Crystal & Symmetry & System & Method & Remark & Result \\
\hline
the aqueous cleavage of the Ge-N bond of Ge(OH)3-NHGeH3 (a cluster model of germanium oxynitride) by HF2⁻ & - & 3 further explicit waters, etchant at 1 mol/L, associative path & r2SCAN-D4/SMD//B3LYP-D4 & this method missed its lab check & free energy of the pre-reaction complex with respect to the isolated reactants at 25 °C 1.4 kJ mol⁻¹; free energy of the Ge–F bond-forming transition state TS1 relative to the isolated reactants at 25 °C 12.7 kJ mol⁻¹; free-energy difference at 25 °C (first intermediate, an adduct, minus separated reactants) -30.9 kJ mol⁻¹; Gibbs energy of the Ge–F bond-forming transition state (TS2) at 25 °C measured from the reactants at infinite separation -6.7 kJ mol⁻¹; ΔG of the second intermediate vs. separated reactants (adduct, 25 °C) -33.2 kJ mol⁻¹; ΔG(separated reactants → Ge-N cleavage TS3) at 25 °C 0.9 kJ mol⁻¹ \\
gas-phase ion-pair formation e⁻ + PH2(iPr) → PH(iPr)⁺ (rearranged) + H⁻ + e⁻ & - & - & CCSD(T)//ωB97X-D3(BJ) & not checked against measurements & thermodynamic threshold energy at 0 K 10.54 eV \\
bare Cu(111) slab & - & reaction Ta(NMe2)5 → C10H29N5Ta* + H* (by C-H scission; Ta(NMe2)5 = pentakis(dimethylamido)tantalum) at a full inhibitor layer of acetylacetone (enol) (bound by Hacac → C5H7O2* + ½ H2; 2.7 per nm²), 1.48 nm² cell, gas at 10 Pa & transition-state theory on rev-vdW-DF2//r2SCAN+rVV10 & not checked against measurements; an unconfirmed saddle; the inhibitors move aside, over an unknown barrier; with estimated vibrations & Arrhenius activation energy at 250 °C, relative to the adsorbed state 1.37 eV; lg(k/s⁻¹) for the reaction starting from the adsorbed state, 250 °C 0.9; log10 of the reaction probability per surface collision at 250 °C -14.3 \\
amorphous indium gallium zinc oxide (In:Ga:Zn = 1:4:1 in atomic ratio) with interstitial hydrogen & - & Fermi level at the conduction band minimum, against ½H2 & DFT (r2SCAN) & a learned potential made the glass; not checked against measurements; some of its traps are shallow in r2SCAN, and may ionise in a larger cell & standard deviation of the formation energy over sites, charge state -1 0.32 eV \\
lanthana (La$_{2}$O$_{3}$) & No. 164 & A-type structure, in shear on (10-11) along [-12-10], other stresses relaxed & DFT (r2SCAN) & the indices depend on the axes' setting, which may be turned 180° about c from the usual one & minimum La–O distance at maximum stress among atoms that are neighbors in the unstrained crystal 2.37 Å; maximum La–O bond length at peak stress (bonds as defined in the unstrained crystal) 3.53 Å \\
bond scission of adsorbed CHCHCHCO that gives CCHCHCO* and H* on ruthenium (0001) & - & - & RPBE//rev-vdW-DF2 & not checked against measurements & reaction energy relative to isolated adsorbed species, without coadsorbate interactions -0.34 eV \\
gas-phase DEA reaction SbOBr$_{2}$ + e⁻ → SbBr$_{2}$⁻ + O & - & - & ωB97M-V//ωB97X-D3(BJ) & not checked against measurements; a ground state's spin is unsure & thermodynamic threshold energy at 0 K 0.94 eV \\
the third intermediate in the aqueous cleavage of the Si-N bond of Si(NHSiH3)2F-NHSiH3 (a cluster model of silicon nitride) by water (helped by H2PO4⁻) & - & 3 further explicit waters, etchant at 1 mol/L, associative path; at this point: adduct & B3LYP-D4/C-PCM & - & distance between the central Si and the leaving N 1.756 Å; length of the new Si-O bond 1.687 Å; new bond–leaving group bond angle 118 deg \\
gaseous Zn(SiMe3) & - & name: (trimethylsilyl)zinc & binary-encounter-Bethe (BEB) theory on Hartree-Fock orbitals with an ωB97M-V threshold & not checked against measurements & total electron-impact ionization cross section at 50 eV 15.5 Å²; total electron-impact ionization cross section at 70 eV 16.0 Å²; total electron-impact ionization cross section at 100 eV 15.2 Å²; total electron-impact ionization cross section at 200 eV 11.9 Å²; total electron-impact ionization cross section at 500 eV 7.05 Å²; total electron-impact ionization cross section at 1000 eV 4.35 Å² \\
bare monoclinic HfO2(-111) & - & ordered monolayer of the amine C10H6F17N (R-NH2 → RNH2*, R = 1H,1H,2H,2H-perfluorodecyl), 3.44 molecules per nm², 3 per cell & BEEF-vdW on rev-vdW-DF2 geometries & this kind of calculation missed its lab check; such changes were mostly too negative & work function shift ΔΦ on coating (vacuum-level step, excluding band bending) -1.24 eV \\
silicon (Si) & No. 227 & Si primary knock-on atom (PKA), bonded to 4 Si, 144-atom cell at 0 K, kicked along [0.84 -0.49 -1], 15° from pointing at a bonded neighbour, on a line that passes 0.6 Å from the Si atom 2.3 Å ahead, one trajectory after a recoil of 14.3 eV & r2SCAN molecular dynamics & - & potential energy relative to the perfect crystal at 3.43 fs 1.00 eV; potential energy relative to the perfect crystal at 5.83 fs 3.20 eV; potential energy relative to the perfect crystal at 8.54 fs 6.49 eV; potential energy relative to the perfect crystal at 12.2 fs 7.40 eV; potential energy relative to the perfect crystal at 17.53 fs 4.10 eV; potential energy relative to the perfect crystal at 25.08 fs 4.70 eV \\
HfCl4 adsorbed on GaAs(110), with one OH on each top Ga and one H on each top As & - & coverage 0.74 per nm², intact & ωB97M-V//r2SCAN+rVV10 & not checked against measurements; the surface is metastable, as it has a lower form; at best metastable, as a reacted form is lower in r2SCAN+rVV10 & E$_{slab}$+ads − E$_{slab}$ − E$_{ads}$,free -1.85 eV \\
gaseous MgCl(NMe2) & - & name: chloro(dimethylamido)magnesium & ωB97M-V//ωB97X-D3(BJ) & - & N 2p character of the orbital vacated on vertical ionization 77 %; H 1s character of the orbital vacated on vertical ionization 18 %; hole-orbital RMS radius (vertical ionisation) 1.5 Å \\
gas-phase ion-pair formation e⁻ + GaMe(NCO) → Ga(NCO)⁻ + CH3⁺ + e⁻ & - & - & CCSD(T)//ωB97X-D3(BJ) & not checked against measurements & thermodynamic threshold energy at 0 K 10.35 eV \\
Mg-substituted wurtzite ZnO (25% cation-site substitution) & - & stress-free, one quasi-random Zn36Mg12O48 cell, single domain & DFT (LDA) & the same calculation in r2SCAN+rVV10 missed its lab check & piezoelectric charge constant d33 13.7 pm/V; piezoelectric charge constant d31 -6.6 pm/V; piezoelectric charge constant d15 -12.5 pm/V; effective piezoelectric coefficient d33,f of a clamped film along c 6.53 pm/V \\
In-Ga-Zn oxide (amorphous, 10:1:1 metal atomic ratio) & - & O atom (bonded to 3 In; 2.94 Å from the defect) at an O vacancy (charge +2; the missing O was bonded to 3 In; nearest metals In at 2.3 Å, In at 2.5 Å, In at 3.0 Å, In at 3.2 Å and In at 3.5 Å) & DFT (r2SCAN) & not checked against measurements; a learned potential made the glass; without the cell's charged background, about 0.2 eV higher per unit of positive charge; with the core hole its sign may differ & O 1s binding energy shift in the initial-state approximation, relative to the O mean in the pristine film 0.41 eV; initial-state oxygen 1s core-electron binding energy minus that of the same atom without the defect 0.41 eV \\
non-crystalline In-Ga oxide of metal composition In:Ga = 3:1 & - & O atom (bonded to 4 In at 2.11 to 2.28 Å), defect-free, quenched sample 4 & HSE06 on r2SCAN geometries & such values missed their lab check; a learned potential made the glass & ¹⁷O C_Q -2.08 MHz \\
a free-standing (101) film of 6 cation layers cut from tetragonal (P42/nmc) HfO2 & - & indexed on a 3.6 × 3.6 × 5.2 Å cell, bare, doped with 1 Si for Hf per 45 Å² cell, dopants in the outermost cation layer & PBEsol on r2SCAN+rVV10 geometries & the same calculation in r2SCAN+rVV10 missed its lab check; the doped film is only metastable & Si segregation energy relative to the slab centre (negative if favourable) -0.132 eV per Si \\
adsorption system BOC(CH$_{3}$)(CHC(CH$_{3}$)(O)) on nickel (111) & - & - & rev-vdW-DF2 & this method missed its lab check; some starts fell apart, so it may be short-lived & formation energy ΔE$_{f}$ with respect to gaseous BH$_{3}$, H$_{2}$O, CH$_{4}$ and H$_{2}$ 2.54 eV \\
Ruddlesden-Popper Sr$_{4}$Ti$_{3}$O$_{10}$ supercell (2 f.u.) containing 1 La on the Sr sublattice and 1 Al on the Ti sublattice & - & lowest arrangement found, stress-free, space group C2 & DD-PBE0 on r2SCAN+rVV10 geometries & not checked against measurements & calculated band gap 3.52 eV \\
unsupported 8-cation-layer (011) slab cleaved from ferroelectric o-Hf$_{0.5}$Zr$_{0.5}$O$_{2}$ (Pca21) & - & polar axis c, Hf and Zr in alternate planes, with 1 HF taken up on each face per 37 Å² cell & r2SCAN+rVV10 & not checked against measurements; includes the effect of the field from its faces' net charge; it may have no barrier to the lower form; only metastable & surface excess energy per unit area relative to the parent crystal and gaseous HF at 0 K, averaged over both sides 0.907 J m⁻²; E − E$_{ref}$ (ref.: bulk monoclinic P21/c with isolated HF at 0 K) 303.8 meV per cation; ΔE above the lowest-energy configuration found for the same film 31 meV per cation \\
Hf$_{0.5}$Zr$_{0.5}$O$_{2}$ (orthorhombic) between TiN(111) contacts & - & N atom (bonded to 6 Ti at 2.13 to 2.16 Å; 3.0 Å from the defect's centre; 3.5 Å into the electrode from the electrode's outer plane that the polarization points towards) at an N vacancy (3.5 Å into the electrode from the electrode's outer plane that the polarization points towards) in a stack & PBEsol ΔSCF on r2SCAN geometries & atoms' shifts narrowly missed their lab check; one small model of the interface; the stack's own moments are left out & N 1s chemical shift relative to the same atom in the absence of the defect 0.07 eV; N 1s initial-state shift referenced to the same atom without the defect 0.05 eV; final-state contribution to the N 1s core-level shift relative to the same atom without the defect 0.02 eV \\
NH2 adsorbed on Ni-terminated δ-Ni2Si(100) (axes b < a < c) & - & - & rev-vdW-DF2 & - & smallest bond length between N of the adsorbate and Si of the surface 1.83 Å; smallest bond length between N of the adsorbate and Ni of the surface 1.99 Å; intra-adsorbate N–H bond length 1.02 Å \\
hydroxylated m-ZrO$_{2}$($\bar{1}$11) surface (4.5 bridging OH/nm²) & - & reaction Ru(tmm)(CO)3 → Ru(tmm)(CO)2* + CO (Ru(tmm)(CO)3 = tricarbonyl(trimethylenemethane)ruthenium) at a full inhibitor layer of bis(dimethylamino)dimethylsilane (bound by SiMe2(NMe2)2 + H* → SiC4H12N* + C2H7N; 2.3 per nm²), 1.33 nm² cell, gas at 10 Pa & transition-state theory on ωB97M-V//r2SCAN+rVV10 & not checked against measurements; from a constrained structure, not a true saddle; the final products' energy is unknown; the reference layer relaxed to a lower form; with estimated vibrations & lg(r$_{net}$ / s⁻¹) per site, competing pathways excluded, T = 150 °C -67.9; lg(r$_{net}$ / s⁻¹) per site, competing pathways excluded, T = 250 °C -55.1; lg(r$_{net}$ / s⁻¹) per site, competing pathways excluded, T = 350 °C -46.3 \\